## MnTaTe (space group #216)
r2SCAN results
modulus of rigidity (G): 91 GPa
Young's modulus of elasticity: 234 GPa

## CoCuBeSi (space group #216)
r2SCAN results
modulus of rigidity (G): 76 GPa
Young's modulus of elasticity: 201 GPa

## Sc<sub>8</sub>Mg<sub>4</sub>Hf<sub>4</sub>As<sub>15</sub>Te (space group #99)
r2SCAN results
modulus of rigidity (G): 59 GPa
Young's modulus of elasticity: 145 GPa

## Th<sub>7</sub>Sc<sub>3</sub>Pt<sub>7</sub>Au<sub>3</sub>Pb<sub>7</sub>Sn<sub>3</sub> (space group #160)
r2SCAN+rVV10 results
modulus of rigidity (G): 44 GPa
Young's modulus of elasticity: 116 GPa

## Be<sub>2</sub>SnGeP<sub>4</sub> (space group #17)
r2SCAN+rVV10 results
modulus of rigidity (G): 62 GPa
Young's modulus of elasticity: 149 GPa

## CsNb<sub>3</sub>O<sub>6</sub> (space group #8)
r2SCAN+rVV10 results
modulus of rigidity (G): 31 GPa
Young's modulus of elasticity: 80 GPa

## Ca<sub>2</sub>LaPI<sub>4</sub> (space group #156)
r2SCAN results
modulus of rigidity (G): 8 GPa
Young's modulus of elasticity: 20 GPa

## H2SiCO (space group I212121)
r2SCAN+rVV10 results
modulus of rigidity (G): 34 GPa
Young's modulus of elasticity: 83 GPa

## Ni<sub>5</sub>Ir<sub>2</sub>Al<sub>5</sub>GeSi<sub>2</sub> (space group #160)
r2SCAN results
modulus of rigidity (G): 53 GPa
Young's modulus of elasticity: 144 GPa

## GaSbO<sub>4</sub> (space group #109)
r2SCAN+rVV10 results
modulus of rigidity (G): 111 GPa
Young's modulus of elasticity: 285 GPa

## AgVP<sub>2</sub>S<sub>6</sub> (space group #13)
r2SCAN+rVV10 results
modulus of rigidity (G): 15 GPa
Young's modulus of elasticity: 38 GPa

## Ti<sub>2</sub>TaAu<sub>2</sub>C<sub>2</sub> (space group #166)
r2SCAN results
modulus of rigidity (G): 80 GPa
Young's modulus of elasticity: 211 GPa

## Ca<sub>10</sub>Ti<sub>9</sub>H<sub>4</sub>O<sub>26</sub> (space group #6)
r2SCAN+U results
modulus of rigidity (G): 76 GPa
Young's modulus of elasticity: 192 GPa

## LiFeVO4 (space group Cmcm)
r2SCAN+U results
modulus of rigidity (G): 49 GPa
Young's modulus of elasticity: 126 GPa

## Hf<sub>5</sub>Si<sub>3</sub> (space group #193)
r2SCAN results
modulus of rigidity (G): 96 GPa
Young's modulus of elasticity: 237 GPa

## CrWTa<sub>5</sub>C<sub>5</sub> (space group Cm)
r2SCAN results
modulus of rigidity (G): 157 GPa
Young's modulus of elasticity: 389 GPa

## ThNH (space group #166)
r2SCAN results
modulus of rigidity (G): 56 GPa
Young's modulus of elasticity: 145 GPa

## LiMgInF<sub>6</sub> (space group #150)
r2SCAN results
modulus of rigidity (G): 37 GPa
Young's modulus of elasticity: 94 GPa

## Sr<sub>4</sub>Ti<sub>4</sub>O<sub>11</sub> (space group #38)
r2SCAN results
modulus of rigidity (G): 93 GPa
Young's modulus of elasticity: 234 GPa

## CaBi<sub>2</sub>O<sub>6</sub> (space group #150)
r2SCAN results
modulus of rigidity (G): 45 GPa
Young's modulus of elasticity: 119 GPa

## LiYGe (space group #62)
r2SCAN results
modulus of rigidity (G): 48 GPa
Young's modulus of elasticity: 114 GPa

## AgPN<sub>2</sub> (space group #122)
r2SCAN results
modulus of rigidity (G): 89 GPa
Young's modulus of elasticity: 231 GPa

## CaTa<sub>2</sub>F<sub>12</sub> (space group #4)
r2SCAN+rVV10 results
modulus of rigidity (G): 10 GPa
Young's modulus of elasticity: 26 GPa

## 2H-SnS2 (space group P-3m1)
r2SCAN+D4 results
modulus of rigidity (G): 22 GPa
Young's modulus of elasticity: 53 GPa

## TaNb<sub>38</sub>O<sub>40</sub> (space group #1)
r2SCAN results
modulus of rigidity (G): 144 GPa
Young's modulus of elasticity: 364 GPa

## La<sub>2</sub>IrSi<sub>3</sub> (space group #20)
r2SCAN+rVV10 results
modulus of rigidity (G): 59 GPa
Young's modulus of elasticity: 149 GPa

## Nb<sub>4</sub>FeOs<sub>3</sub>Sb<sub>4</sub> (space group #215)
r2SCAN results
modulus of rigidity (G): 81 GPa
Young's modulus of elasticity: 212 GPa

## Ga<sub>12</sub>SbAs<sub>4</sub>P<sub>7</sub> (space group #8)
r2SCAN+rVV10 results
modulus of rigidity (G): 51 GPa
Young's modulus of elasticity: 126 GPa

## WTcIr<sub>2</sub> (space group #63)
r2SCAN results
modulus of rigidity (G): 223 GPa
Young's modulus of elasticity: 556 GPa

## Be<sub>4</sub>TiN<sub>4</sub> (space group #15)
r2SCAN results
modulus of rigidity (G): 146 GPa
Young's modulus of elasticity: 358 GPa

## Tl<sub>11</sub>AgSr<sub>12</sub>Br<sub>24</sub>Cl<sub>12</sub> (space group #8)
r2SCAN+rVV10 results
modulus of rigidity (G): 9 GPa
Young's modulus of elasticity: 24 GPa

## Zr<sub>2</sub>Ge<sub>2</sub>SbTe (space group #129)
r2SCAN+rVV10 results
modulus of rigidity (G): 54 GPa
Young's modulus of elasticity: 126 GPa